DFT results

At the RPBE//rev-vdW-DF2 level, the reaction SiH2Cl2* → SiH2Cl* + Cl* on Co/Si-terminated CoSi(100) precovered with 3.4 CH2CHCH2 per nm² (1.17 nm² cell) (remark: the layer rearranges into a higher form than its reference, and a lower one may exist; an adsorbed state may be short-lived; it may split as it lands; the saddle has no imaginary mode on a rigid slab; the reactant is unbound in this method, so this means little) shows an intrinsic activation energy of the surface step, from the adsorbed reactant of 0.34 eV.
According to HSE06 on r2SCAN geometries, a Zn atom (bonded to 4 O; 3.18 Å from the defect) at an O vacancy (charge +2; the missing O was bonded to 1 Ga and 3 Zn; nearest metals Zn at 2.0 Å, Zn at 2.0 Å, Ga at 2.2 Å, Zn at 2.8 Å and Ga at 3.0 Å) in amorphous In-Ga-Zn oxide (In:Ga:Zn = 1:3:6) (remark: such values missed their lab check; a learned potential made the glass; includes a lasting rearrangement of the glass) has a nuclear quadrupole coupling constant C_Q of ⁶⁷Zn of -19.8 MHz.
At the transition-state theory on r2SCAN+rVV10 with PBEsol's prefactor level, a single Ta adatom at a close-packed step of Rh(100) (remark: this method missed its lab check on barriers; the program warned about an electronic state; the slab's magnetism may be an artefact) shows a terrace diffusion hop rate per path at 25 °C of 2.5e-12 s⁻¹, a terrace diffusion hop rate per path at 100 °C of 1.6e-07 s⁻¹, a terrace diffusion hop rate per path at 250 °C of 0.048 s⁻¹ and a terrace diffusion hop rate per path at 400 °C of 52 s⁻¹.
At the r2SCAN+rVV10 + harmonic transition-state theory on rescaled r2SCAN geometries and vibrations level, interstitial N (N_i) diffusion in IrO2 (space group P4_2/mnm) (host O pushed off its site and replaced by N in the relaxed initial state) (remark: not checked against measurements; most of the impurity would be trapped at vacancies, so a measured diffusivity would be lower) shows a base-10 logarithm of the diffusivity D (m²/s) at 100 °C of -37.6, a base-10 logarithm of the diffusivity D (m²/s) at 400 °C of -23.5, a base-10 logarithm of the diffusivity D (m²/s) at 800 °C of -16.9, an apparent activation energy of the diffusion coefficient at 400 °C of 2.35 eV and a log10 of the diffusion pre-exponential factor D_0 (m²/s) at 400 °C of -5.9.
According to rev-vdW-DF2, CH3O* on Cl-precovered Mo(110), 8.9 Cl nm⁻² (cell cross-section 1.12 nm^2) (remark: this method missed its lab check on clean surfaces; the layer rearranges into a higher form than its reference, and a lower one may exist) has an E_form (ref. CH4(g), H2O(g), H2(g)) of 0.41 eV and an E_ads − E_ads(clean surface), positive if weaker of 0.94 eV.
According to r2SCAN-D4/SMD//B3LYP-D4, the aqueous cleavage of the Si-N bond of Si(NHSiH3)2(NH2)-NH2 (a cluster model of silicon nitride) by OH⁻ with N(CH3)4⁺ (3 further explicit waters, etchant at 1 mol/L, its parts already together, associative path) (remark: this method missed its lab check; ωB97M-V's Si-N barriers are far below those from measured etch rates) has a Gibbs free energy barrier at 25 °C (largest rise from the reactants or any preceding minimum) of 50.9 kJ mol⁻¹ and a per-bond log10 TST rate (rate in s⁻¹) for 1 M preassociated etchant at T = 25 °C of 3.9.
At the PBEsol on r2SCAN+rVV10 geometries level, a free-standing (001) film of 6 cation layers cut from monoclinic (P21/c) HfO2 (2×1 cell, bare, doped with 1 Be for Hf and 1 O vacancy per 53 Å² cell, dopants in the second cation layer) (remark: the same calculation in r2SCAN+rVV10 missed its lab check; the doped film is only metastable with the dopants in the middle) shows a segregation energy of Be from the film's middle, negative if favorable of -1.112 eV per Be.
At the HSE06 level, a defect pair of Mg at the Hf position and Sr at the Hf position (MgHf–SrHf) in ordered Hf0.5Zr0.5O2 (space group Pc) (spin-1/2 center of approximate C1 symmetry in the -1 charge state, polar o-phase, Hf and Zr ordered on alternate (001) planes) (remark: this charge is never the stable one) shows a spin population summed over all Hf atoms of 0.00 electrons, a spin population summed over all Mg atoms of 0.00 electrons, a spin population summed over all O atoms of 1.00 electrons, a spin population summed over all Sr atoms of 0.01 electrons and a spin population summed over all Zr atoms of -0.01 electrons.
At the PBEsol on r2SCAN geometries level, an isolated Ni atom dissolved in bond-switching-generated amorphous SiO2 of standard density (average of the lowest-energy sites of the cells) (remark: not checked against measurements; the glass is a bond-switching model) shows a transition level ε(2+/1+) measured from the VBM of 0.80 eV, a transition level ε(1+/0) measured from the VBM of 2.81 eV and an acceptor ionization energy (0/1-) of 5.01 eV.
According to r²SCAN, a Zn atom (bonded to 4 O; 3.67 Å from the defect) at interstitial H (charge -1; as a hydroxyl; nearest metals Ga at 2.4 Å, Ga at 2.5 Å, In at 3.1 Å, Ga at 3.3 Å and Ga at 3.3 Å) in amorphous In-Ga-Zn oxide (In:Ga:Zn = 1:2:1) (remark: such values missed their lab check; a learned potential made the glass; metals trap two of the electrons, and in HSE06 such forms are almost never as stable as charge +1; includes a lasting rearrangement of the glass) has a nuclear quadrupole coupling constant C_Q of ⁶⁷Zn of 22.7 MHz and a quadrupolar asymmetry parameter η_Q of 0.39.
At the r2SCAN+rVV10 level, GaN:Be,Hf (25 and 25 cat%, respectively), layered hexagonal structure with the layers fixed flat (no applied stress, one SQS realization with cell contents Ga24Be12Hf12N48) (remark: not checked against measurements) shows an energy above the wurtzite phase of 221.4 meV per formula unit.
According to B3LYP-D4/C-PCM, the aqueous oxidation of the Ge-Ge bond of GeH-Ge at a corner of a ten-atom cage cut from germanium and capped with H, as on a (111) face (a cluster model of germanium) by HO2⁻ (3 more waters included explicitly, 1 mol dm⁻³ etchant, oxidation proceeds stepwise) (remark: this method missed its lab check; ωB97M-V's barriers for Ge and SiGe are far above those from measured etch rates) has a Gibbs free energy increase at 25 °C between the two points that define the ωB97M-V barrier of 120.7 kJ mol⁻¹.